Task: estimate the r2SCAN result for BaSn₅ intermetallic (P6/mmm).
Answer: E_form -0.3 eV atom⁻¹